Simulation summary

Compound, Space group, Method, Result
AgSbF4, I41md, DFT (r2SCAN), density-of-states mass of conduction electrons 6.6 m_e; effective conduction band density of states (300 K) 4.3e+20 cm⁻³; energy separation between the two lowest conduction bands 0.20 eV; hole effective mass 0.66 m_e; valence band DOS mass 0.93 m_e; hole effective density of states (Nv) at 300 K 2.2e+19 cm⁻³
KZn(HPO4)(H2PO4)·H2O, P-1, DFT (r2SCAN), density-of-states mass of conduction electrons 0.53 m_e; effective conduction band density of states (300 K) 9.7e+18 cm⁻³; energy separation between the two lowest conduction bands 2.38 eV; hole effective mass 13 m_e; valence band DOS mass 11 m_e; hole effective density of states (Nv) at 300 K 9.6e+20 cm⁻³
RbLi2AcSb2, P-3m1, r²SCAN+rVV10, density-of-states mass of conduction electrons 4.6 m_e; effective conduction band density of states (300 K) 2.5e+20 cm⁻³; energy separation between the two lowest conduction bands 1.01 eV; hole effective mass 0.46 m_e; valence band DOS mass 0.96 m_e; hole effective density of states (Nv) at 300 K 2.4e+19 cm⁻³
K5CoO2S, P4/mmm, r²SCAN+rVV10, density-of-states mass of conduction electrons 1.5 m_e; effective conduction band density of states (300 K) 4.6e+19 cm⁻³; separation between the lowest conduction band and the next one of the same spin 0.00 eV; hole effective mass 26 m_e; valence band DOS mass 12 m_e; hole effective density of states (Nv) at 300 K 1.1e+21 cm⁻³
CuGa2AsSe2, Cmc21, DFT (r2SCAN), density-of-states mass of conduction electrons 0.081 m_e; effective conduction band density of states (300 K) 5.8e+17 cm⁻³; energy separation between the two lowest conduction bands 0.49 eV; hole effective mass 0.85 m_e; valence band DOS mass 2.4 m_e; hole effective density of states (Nv) at 300 K 9.4e+19 cm⁻³
CsGdHgTe3, Cmcm, r²SCAN+rVV10, density-of-states mass of conduction electrons 0.36 m_e; effective conduction band density of states (300 K) 5.4e+18 cm⁻³; separation between the lowest conduction band and the next one of the same spin 0.25 eV; hole effective mass 0.49 m_e; valence band DOS mass 0.74 m_e; hole effective density of states (Nv) at 300 K 1.6e+19 cm⁻³
ordered Hg0.5Zn0.5Se, Pmn21, r²SCAN+rVV10, density-of-states mass of conduction electrons 0.050 m_e; effective conduction band density of states (300 K) 2.8e+17 cm⁻³; energy separation between the two lowest conduction bands 2.13 eV; hole effective mass 0.49 m_e; valence band DOS mass 1.2 m_e; hole effective density of states (Nv) at 300 K 3.3e+19 cm⁻³
Cs2ThIBr5, I4mm, r²SCAN+rVV10, density-of-states mass of conduction electrons 17 m_e; effective conduction band density of states (300 K) 1.8e+21 cm⁻³; energy separation between the two lowest conduction bands 0.11 eV; hole effective mass 1.4 m_e; valence band DOS mass 2.9 m_e; hole effective density of states (Nv) at 300 K 1.2e+20 cm⁻³
Rb4La3SbS8, R-3m, r²SCAN+rVV10, density-of-states mass of conduction electrons 1.4 m_e; effective conduction band density of states (300 K) 4.2e+19 cm⁻³; energy separation between the two lowest conduction bands 0.00 eV; hole effective mass 1.4 m_e; valence band DOS mass 5.6 m_e; hole effective density of states (Nv) at 300 K 3.4e+20 cm⁻³
Sb2TeSe2, R-3m, r²SCAN+rVV10, density-of-states mass of conduction electrons 0.44 m_e; effective conduction band density of states (300 K) 7.3e+18 cm⁻³; energy separation between the two lowest conduction bands 0.33 eV; hole effective mass 0.35 m_e; valence band DOS mass 0.43 m_e; hole effective density of states (Nv) at 300 K 7e+18 cm⁻³
Cs2KInCl6, Fm-3m, r²SCAN+rVV10, density-of-states mass of conduction electrons 0.55 m_e; effective conduction band density of states (300 K) 1e+19 cm⁻³; energy separation between the two lowest conduction bands 2.02 eV; hole effective mass 3.1 m_e; valence band DOS mass 10 m_e; hole effective density of states (Nv) at 300 K 8.5e+20 cm⁻³
BaRh2(SeO3)4, P2/c, DFT (r2SCAN), density-of-states mass of conduction electrons 2.9 m_e; effective conduction band density of states (300 K) 1.3e+20 cm⁻³; energy separation between the two lowest conduction bands 0.02 eV; hole effective mass 5.7 m_e; valence band DOS mass 9.5 m_e; hole effective density of states (Nv) at 300 K 7.3e+20 cm⁻³
Sr2UP3, C2/m, r²SCAN+rVV10, density-of-states mass of conduction electrons 11 m_e; effective conduction band density of states (300 K) 9.2e+20 cm⁻³; separation between the lowest conduction band and the next one of the same spin 0.01 eV; valence band DOS mass 22 m_e; hole effective density of states (Nv) at 300 K 2.6e+21 cm⁻³; VB1–VB2 splitting in the spin channel of the VBM 0.06 eV
NaLuCl4, Pbcn, r²SCAN+rVV10, density-of-states mass of conduction electrons 3.8 m_e; effective conduction band density of states (300 K) 1.9e+20 cm⁻³; energy separation between the two lowest conduction bands 0.00 eV; hole effective mass 9.9 m_e; valence band DOS mass 11 m_e; hole effective density of states (Nv) at 300 K 8.5e+20 cm⁻³
AgNb4O9(AsO4), Cmcm, DFT (r2SCAN), density-of-states mass of conduction electrons 1.6 m_e; effective conduction band density of states (300 K) 5.3e+19 cm⁻³; energy separation between the two lowest conduction bands 0.27 eV; hole effective mass 14 m_e; valence band DOS mass 13 m_e; hole effective density of states (Nv) at 300 K 1.1e+21 cm⁻³
Tl2VI4Br2, C2/m, r²SCAN+U+rVV10, density-of-states mass of conduction electrons 3.1 m_e; effective conduction band density of states (300 K) 1.4e+20 cm⁻³; separation between the lowest conduction band and the next one of the same spin 0.00 eV; spin splitting between the conduction band edges 1.22 eV; hole effective mass 1.2 m_e; valence band DOS mass 1.9 m_e